Calculated properties

CCSD(T)//ωB97X-D3(BJ) run on the gas-phase dissociative ionization e⁻ + SiF(NMe2)2 → SiF(NMe2) + NMe2⁺ (rearranged) + 2 e⁻ (remark: not checked against measurements) finished: thermodynamic threshold (T = 0 K) = 7.63 eV